With r²SCAN, we obtain for Rb4BeP2 (R-3m, No. 166) a ΔH_f of -0.48 eV/atom.

With r²SCAN+rVV10, we obtain for RaZrSe3 (Pm-3m, No. 221) a mass density of 6.31 g/cc, an energy relative to competing phases of 34 meV per atom and a cohesive energy of 5.03 eV/atom.

With PBE, we obtain for Ti6O (P-31c) a magnetization M of 0.00 μ_B/atom.

With r²SCAN+rVV10, we obtain for PbICl (P4/nmm, No. 129) a magnetization M of 0.00 μ_B/atom.

With r²SCAN+rVV10, we obtain for HgO2 (Pbca, No. 61) an elastic shear modulus of 13 GPa and a tensile modulus of 36 GPa.

With r²SCAN, we obtain for TiNbAs (I4/mmm, No. 139) an elastic shear modulus of 71 GPa and a tensile modulus of 186 GPa.

With r²SCAN+rVV10, we obtain for Ag2PdO2 (Immm, No. 71) an elastic shear modulus of 21 GPa and a tensile modulus of 61 GPa.

With r²SCAN+U, with Yb³⁺ and U = 5 eV, we obtain for C-type Yb2Si2O7 (U: 5, valence: 3) an uppermost filled 4f level position calculated with r2SCAN + Hubbard U of -2.7 eV and a position of the lowest unoccupied 4f level (r2SCAN+U) of 3.3 eV.